Computed values

According to r2SCAN+rVV10, CaInBi2 intermetallic in P4/mmm, #123 has a density of states at the Fermi energy including spin-orbit interaction of 0.40 per eV per atom.
According to r²SCAN, the strontium magnesium gold germanide SrMg2Au2Ge2 in R-3m, #166 has a density of states at the Fermi energy including spin-orbit interaction of 0.30 per eV per atom.
At the r²SCAN level, the lanthanum tin carbide La3SnC in P-1, #2 shows a density of states at the Fermi energy including spin-orbit interaction of 0.66 per eV per atom.
At the r²SCAN level, Hf5MoRu4 intermetallic in P4/mmm, #123 shows a density of states at the Fermi energy including spin-orbit interaction of 0.42 per eV per atom.
At the r2SCAN+rVV10 level, the titanium tin selenide TiSnSe4 in P2/m, #10 shows a density of states at the Fermi energy including spin-orbit interaction of 0.25 per eV per atom.
At the r²SCAN level, HfCr2CP in Cmcm, #63 shows a density of states at the Fermi energy including spin-orbit interaction of 0.42 per eV per atom and a cohesive energy including spin-orbit coupling of 5.34 eV per atom.
According to r²SCAN, Sc3Ru2Sn intermetallic in P4/mmm, #123 has a density of states at the Fermi energy including spin-orbit interaction of 0.35 per eV per atom.
According to r²SCAN, Hf6CuGa2 intermetallic in P-62m, #189 has a density of states at the Fermi energy including spin-orbit interaction of 0.73 per eV per atom.
At the r2SCAN+rVV10 level, the tantalum tungsten telluride Ta2WTe6 in C2/m, #12 shows a density of states at the Fermi energy including spin-orbit interaction of 0.24 per eV per atom.
At the r2SCAN+rVV10 level, the platinum rhodium telluride PtRhTe3 in R-3m, #166 shows a density of states at the Fermi energy including spin-orbit interaction of 0.47 per eV per atom.
According to r²SCAN, Rh4Pt4Sn intermetallic in I4/mmm, #139 has a density of states at the Fermi energy including spin-orbit interaction of 1.03 per eV per atom.
According to r²SCAN, Ta3Nb3B4 in Amm2 has a density of states at the Fermi energy including spin-orbit interaction of 0.25 per eV per atom and a cohesive energy including spin-orbit coupling of 7.36 eV per atom.
According to r²SCAN, Ta5Ru6Cu intermetallic in Immm, #71 has a density of states at the Fermi energy including spin-orbit interaction of 0.54 per eV per atom and a cohesive energy including spin-orbit coupling of 6.89 eV per atom.
According to r²SCAN, HfZrRh6 in P4/mmm has a density of states at the Fermi energy including spin-orbit interaction of 0.77 per eV per atom and a cohesive energy including spin-orbit coupling of 6.15 eV per atom.
At the r²SCAN level, MgRhSn in P4/nmm shows a density of states at the Fermi energy including spin-orbit interaction of 0.57 per eV per atom.
According to r²SCAN, the copper manganese telluride Cu4MnTe4 in I-42m, #121 has a density of states at the Fermi energy including spin-orbit interaction of 0.47 per eV per atom.
At the r²SCAN level, the yttrium platinum aluminum silicide Y3PtAl3Si2 in P-62m, #189 shows a density of states at the Fermi energy including spin-orbit interaction of 0.40 per eV per atom and a cohesive energy including spin-orbit coupling of 5.10 eV per atom.
According to r2SCAN+rVV10, the rubidium copper mercury chloride Rb3CuHg2Cl9 in P-3m1, #164 has a density of states at the Fermi energy including spin-orbit interaction of 0.11 per eV per atom.
At the r²SCAN level, Mn3Pd12Sb in P4/mmm shows a density of states at the Fermi energy including spin-orbit interaction of 0.61 per eV per atom.
At the r²SCAN level, the zirconium antimonide Zr5Sb in C2/m, #12 shows a density of states at the Fermi energy including spin-orbit interaction of 0.97 per eV per atom.
According to r2SCAN+rVV10, La3PtBi intermetallic in Cmcm, #63 has a density of states at the Fermi energy including spin-orbit interaction of 0.90 per eV per atom.
According to r²SCAN, MnIr3Al2 intermetallic in P-3m1, #164 has a density of states at the Fermi energy including spin-orbit interaction of 0.24 per eV per atom and a cohesive energy including spin-orbit coupling of 5.77 eV per atom.
At the r²SCAN level, the ruthenium hafnium antimonide Ru2HfSb in P4/mmm, #123 shows a density of states at the Fermi energy including spin-orbit interaction of 0.35 per eV per atom.
According to r²SCAN, Ni4Pt3Zn intermetallic in Pmma, #51 has a density of states at the Fermi energy including spin-orbit interaction of 0.78 per eV per atom and a cohesive energy including spin-orbit coupling of 4.57 eV per atom.
According to r²SCAN, HfPtAu intermetallic in I4mm, #107 has a density of states at the Fermi energy including spin-orbit interaction of 0.32 per eV per atom.
At the r²SCAN level, Mg2IrIn intermetallic in I-4m2, #119 shows a density of states at the Fermi energy including spin-orbit interaction of 0.34 per eV per atom.
According to r²SCAN, Ba2Pt3Zn intermetallic in Pmm2, #25 has a density of states at the Fermi energy including spin-orbit interaction of 0.42 per eV per atom.
According to r²SCAN, the potassium lead copper fluoride K3PbCu2F9 in P-3m1, #164 has a density of states at the Fermi energy including spin-orbit interaction of 0.12 per eV per atom.
At the r²SCAN level, Ta2Ni2Ga intermetallic in Cmmm, #65 shows a density of states at the Fermi energy including spin-orbit interaction of 0.56 per eV per atom.
According to r²SCAN, Mg2Ir2P in P4/mbm has a density of states at the Fermi energy including spin-orbit interaction of 0.50 per eV per atom and a cohesive energy including spin-orbit coupling of 4.39 eV per atom.
At the r²SCAN level, Sc2Re3Al intermetallic in P63/mmc, #194 shows a density of states at the Fermi energy including spin-orbit interaction of 0.63 per eV per atom.
At the r²SCAN level, Mg2RhPt intermetallic in P4/mmm, #123 shows a density of states at the Fermi energy including spin-orbit interaction of 0.31 per eV per atom and a cohesive energy including spin-orbit coupling of 4.15 eV per atom.